First-principles data

* rhodium triphosphide (RhP₃) (Im3̄, no. 204), ruthenium dopant on a rhodium site, 1 in every 8 substituted: PBEsol+DMFT largest local d moment surviving at long times in the paramagnet 0.043 Bohr magnetons, largest equal-time local magnetic moment of any d shell 1.359 Bohr magnetons